DFT results

Task: estimate the HSE06 on r2SCAN geometries result for a Ga atom (bonded to 4 O at 1.81 to 1.88 Å) (the 2nd highest in coupling of 4 such) in InGaZnO₄ (amorphous, low density, 5.24 g/cm³) (defect-free, melt-quenched sample 3) (remark: such values missed their lab check; a learned potential made the glass).
Answer: ⁷¹Ga C_Q -9.0 MHz

Task: estimate the HSE06 on r2SCAN geometries result for a Ga atom (bonded to 4 O; 3.29 Å from the defect) at interstitial H (charge -1; as a hydroxyl; nearest metals Ga at 2.6 Å, Ga at 2.6 Å, Ga at 2.8 Å, Ga at 2.9 Å and Ga at 3.1 Å) in am-Ga₂O₃ (remark: such values missed their lab check; a learned potential made the glass; metals trap two of the electrons, and in HSE06 such forms are almost never as stable as charge +1; includes a lasting rearrangement of the glass).
Answer: ⁷¹Ga C_Q 17.9 MHz